DFT results

According to PET-OMAD-S (machine-learned potential), SrMgCu2Ag2 (P-3m1) has a bulk modulus K of 56 GPa.
According to PET-OMAD-S (machine-learned potential), LiZrRuP (F-43m) has a bulk modulus K of 156 GPa.
At the PET-OMat-S (machine-learned potential) level, Co1 Ru1 Sc1 Zr1 (P4mm) shows a bulk modulus K of 139 GPa.
At the MACE-MPA-0 (machine-learned potential) level, Au6 Bi3 Sb1 Sn2 (Amm2) shows a bulk modulus K of 64 GPa.
According to LDA, Co1 Pt1 Si1 (F4̄3m) has a bulk modulus K of 238 GPa.
According to HISS, Ag1 W5 (Cmmm) has a bulk modulus K of 296 GPa.
At the PET-MAD-S 1.6 (machine-learned potential) level, Cl1 Cs5 F4 (C2/m) shows a bulk modulus K of 20 GPa.
According to PET-OMAD-S (machine-learned potential), Ag1 Rb1 Te1 (P6̄m2) has a bulk modulus K of 25 GPa.